DFT results

Crystal & Symmetry & Case & Method & Remark & Result \\
\hline
gas-phase dissociative electron attachment e⁻ + SiH2(NMe2)2 → SiH(NMe2)2⁻ + H & - & - & r²SCAN-D4//ωB97X-D3(BJ) & not checked against measurements & thermodynamic threshold (T = 0 K) 2.82 eV \\
non-crystalline In-Zn oxide of metal composition In:Zn = 1:5 & - & O atom (neighbours Zn at 1.95 Å (which has 4 O), Zn at 1.98 Å (4 O), Zn at 2.03 Å (4 O), Zn at 2.06 Å (4 O); H at 2.18 Å; 2.18 Å from the defect) at interstitial H (charge 0; as H on metal; nearest metals Zn at 1.7 Å, Zn at 1.7 Å, Zn at 2.6 Å, Zn at 2.8 Å and Zn at 2.9 Å) & r2SCAN & a learned potential made the glass; this form is never the stable one in HSE06 & ¹⁷O Fermi contact term -42.5 MHz; oxygen-17 principal hyperfine parameter A of smallest magnitude -21.3 MHz; principal ¹⁷O hyperfine coupling constant of intermediate magnitude -21.6 MHz; largest-magnitude ¹⁷O A-tensor principal component -84.7 MHz \\
bare monoclinic HfO2(-111) & - & C atom (in C5H7O2; bonded to H and 2 C) of reacted acetylacetone (enol) (split into C5H7O2 (on Hf) and H (on O)), coverage 0.76 per nm² & r²SCAN ΔSCF on r²SCAN+rVV10 geometries & its lab check passed, but had no case like this; other products may be lower & carbon 1s ionisation energy referred to the adsorbate-free surface's vacuum level after calibration against a single measured line 289.55 eV \\
reaction Mo((CH3)3CN)(N(CH3)2)* → Mo((CH3)3CN)* + N(CH3)2* on Mo(110) & - & - & harmonic transition-state theory on rev-vdW-DF2 & this method missed its lab check on barriers & log10 of the forward rate constant in s⁻¹ at 200 °C 5.9; log10 of the forward rate constant in s⁻¹ at 300 °C 7.2; log10 of the forward rate constant in s⁻¹ at 400 °C 8.1 \\
melt-quenched amorphous InGaZnO4 (quench rate 3 K/ps) & - & O atom (bonded to 3 In and 1 Ga; 2.80 Å from the defect) at an O vacancy holding one H (charge +1; as H on metal; the missing O was bonded to 3 In and 1 Zn; nearest metals Zn at 2.0 Å, In at 2.0 Å, In at 2.7 Å, In at 3.1 Å and Ga at 3.3 Å) & r2SCAN & not checked against measurements; a learned potential made the glass; without the cell's charged background, about 0.2 eV higher per unit of positive charge; with the core hole its sign may differ & initial-state chemical shift of the O 1s binding energy from its mean in the defect-free film 0.41 eV; initial-state O 1s core-level binding energy shift relative to the same atom in the defect-free structure 0.03 eV \\
the reaction Ni(dmap)* → Ni(CH3N(CH2)CH2CH(CH3)O)* + H* on Ni(111) & - & dmap: 1-dimethylamino-2-propoxide & r²SCAN+rVV10//rev-vdW-DF2 & this method puts whole depositions too far uphill & ΔE_r (each adsorbed species calculated separately) 0.06 eV \\
the product complex of the gas-phase ligand exchange TiF4 + Si2H6 → TiHF3 + SiH3SiH2F & - & singlet & PBE0-D3(BJ)//ωB97X-D3(BJ) & not checked against measurements & enthalpy change from the free reactants at 298 K 66.0 kJ mol⁻¹ \\
amorphous In-Ga oxide (In:Ga = 1:1) & - & O atom (bonded to 2 In and 2 Ga; 2.99 Å from the defect) at an O vacancy holding one H (charge +1; as H on metal; the missing O was bonded to 2 In and 2 Ga; nearest metals In at 2.2 Å, Ga at 2.4 Å, Ga at 2.4 Å, In at 2.8 Å and Ga at 3.4 Å) & r2SCAN & such values missed their lab check; a learned potential made the glass & ¹⁷O QCC (C_Q) 3.76 MHz; asymmetry parameter η of the electric field gradient tensor 0.25 \\
clean (110) facet of W & - & tetrakis(dimethylamido)zirconium adsorbed on a full inhibitor layer of aniline (bound by aniline → C6H6N* + ½ H2; 2.0 per nm²), less one molecule per cell,, 1.48 nm² periodic slab, gas held at 10 Pa & transition-state theory on r²SCAN+rVV10 & not checked against measurements; with estimated vibrations & log10(equilibrium coverage) of the molecularly adsorbed species at 250 °C, as a fraction of sites and with reactions neglected 0.0 \\
scandium-doped GaN, hexagonal BN-like polymorph with planarity enforced, 16.7% cation-site doping & - & ε_xx = ε_yy = -2% referred to the wurtzite phase's (0001) plane, one SQS realization, Ga40Sc8N48 & r²SCAN+rVV10 & not checked against measurements & energy above the wurtzite film 566.8 meV per formula unit \\
uncovered (0001) face of ruthenium & - & Si atom (bonded to 3 Ru of the surface) of reacted SiH2I2 (split into Si (on Ru), 2 × H (on Ru) and 2 × I (on Ru)), adsorbate coverage of 0.99 per nm² & RPBE ΔSCF on r²SCAN+rVV10 geometries & its lab check passed, but had no case like this; other products may be lower & BE(Si 2p3/2) relative to the Fermi edge with single-line experimental calibration 98.54 eV \\
Zr–In pair (neutral atoms, isolated) & - & spin-polarized (unrestricted), lowest state found & scalar-relativistic PBE0 & unlike r2SCAN's & number of unpaired electrons (n_α − n_β) at r = 1.2 Å 3; number of unpaired electrons (n_α − n_β) at r = 1.3 Å 3; number of unpaired electrons (n_α − n_β) at r = 1.4 Å 3; number of unpaired electrons (n_α − n_β) at r = 1.5 Å 1; number of unpaired electrons (n_α − n_β) at r = 1.6 Å 1; number of unpaired electrons (n_α − n_β) at r = 2 Å 1 \\
reaction TaBr* + H* → Ta* + HBr* on N-terminated ε-TaN(10-11) & - & - & optB88-vdW//rev-vdW-DF2 & the same calculation in rev-vdW-DF2 missed its lab check; a much lower path may exist; no saddle, and the path may rise further & E_a along the proposed path (from separately adsorbed reactants) 4.05 eV \\
the reaction CHCCHCC* → CCCHCC* + H* on Al/Rh-terminated RhAl(110) & - & - & optB88-vdW//rev-vdW-DF2 & the same calculation in rev-vdW-DF2 missed its lab check & transition-state energy relative to the adsorbed reactant 1.01 eV \\
SiCl2OCH(CH3)2 adsorbed on C54-TiSi2(111) with Si termination & - & - & rev-vdW-DF2 & this method missed its lab check & E_form relative to CH4, H2O, SiH4, HCl and H2 gases -1.61 eV \\
D022 Al3Ti(112) / 7.3 Cl atoms per nm² / D022 Al3Ti(112) junction & - & bottom-to-top order, close-packed directions parallel, both leads aligned & r2SCAN & an idealized interface & mean Bader charge of the interlayer's Cl atoms -0.76 e; minimum Cl-Al distance 2.73 Å; minimum Cl-Ti distance 2.34 Å \\
a-InGaZnO (In:Ga:Zn = 1:2:1) & - & O atom (bonded to 1 Ga and 3 Zn; 2.84 Å from the defect) at an O vacancy holding one H (charge -1; as H on metal; the missing O was bonded to 1 In, 1 Ga and 1 Zn; nearest metals In at 2.0 Å, Zn at 2.1 Å, Ga at 2.6 Å, Ga at 3.2 Å and Zn at 3.5 Å) & r2SCAN & such values missed their lab check; a learned potential made the glass; metals trap two of the electrons, and in HSE06 such forms are almost never as stable as charge +1; includes a lasting rearrangement of the glass & ¹⁷O QCC (C_Q) -1.14 MHz; asymmetry parameter η of the electric field gradient tensor 0.84 \\
ZrAl & Cmcm & interstitial N (N_i) & RPBE & not checked against measurements & formation energy above that of the most favorable N site, at the Zr-rich extreme where the formation energy of a native defect falls to zero 0.00 eV; formation energy above that of the most favorable N site, at the Al-rich extreme where the formation energy of a native defect falls to zero 0.00 eV; formation energy relative to the most stable N site, at the midpoint of the chemical potential range 0.00 eV \\
BF3 on the α-cristobalite SiO2(101) facet with 4.9 Si–CH3 moieties per nm² & - & molecular adsorption, coverage 0.61 nm⁻² & rev-vdW-DF2//r²SCAN+rVV10 & not checked against measurements & energy of adsorption, negative when adsorption is favorable -0.16 eV \\
HfZrO4 & Cmmm & Si on O's site, on the 4g site with 1 Hf + 2 Zr neighbours at a mean 2.10 Å & DD-RSH-CAM & - & d_NN(Si–Hf) at q = -2 2.50 Å; distance of the Si atom from the lattice site, charge -2 1.25 Å; d_NN(Si–Hf) at q = -3 2.52 Å; distance of the Si atom from the lattice site, charge -3 1.33 Å; d_NN(Si–Hf) at q = -4 2.48 Å; distance of the Si atom from the lattice site, charge -4 1.39 Å \\
polar orthorhombic (Pca21) ZrO2 with Ce on 6.25% of the cation sites & - & (001) film at -2% biaxial strain, one quasi-random Zr30Ce2O64 cell & r2SCAN & not checked against measurements & lattice constant a 5.199 Å; b-axis length 4.997 Å; cell length c 5.194 Å \\
wurtzite AlN & P63mc & Zr on Al's site next to interstitial H, in its lowest form at each charge & DD-r²SCAN & not checked against measurements & relaxation volume in charge state -1 with the Fermi level at the valence band maximum 13.4 Å³; relaxation volume at charge -1, Fermi level at the bottom of the conduction band 6.4 Å³; change in formation energy per unit tensile biaxial strain in the (001) plane for charge state -1 with the Fermi level at the valence band maximum -444 meV/%; rate of change of the formation energy with uniaxial-stress tensile strain along [100], q = -1, Fermi energy at the valence band edge, lowest value over orientations -165 meV/%; max ∂E_form/∂ε for [100] uniaxial stress, tension positive, maximum taken over orientations, charge state q = -1, ε_F = VBM -144 meV/% \\
polycrystalline CsCl-type IrAl interconnect line with no liner & - & trench AR 2, 295 K, non-specular walls, grains one line-width long & r²SCAN + a Boltzmann-Landauer line model & not checked against measurements; some of the line model's inputs missed their lab checks; the functionals differ widely on the bulk resistivity; the grain boundaries' resistance may not be converged & resistivity added by grain-boundary scattering (10 nm wide trench) 83.9 μΩ cm; resistivity added by grain-boundary scattering (20 nm wide trench) 42.0 μΩ cm \\
m-zirconium(IV) oxide & - & S at the O position (S_O), charge 0, on the O site with 3 Zr at 2.05 to 2.16 Å, atom: O with 3 Zr at 2.04 to 2.28 Å, 2.8 Å from the defect & PBEsol ΔSCF on r²SCAN geometries & such values missed their lab check & O 1s core-level shift relative to the same site in the perfect crystal -0.24 eV; O 1s BE shift referenced to the mean over O sites in the pristine host -0.46 eV \\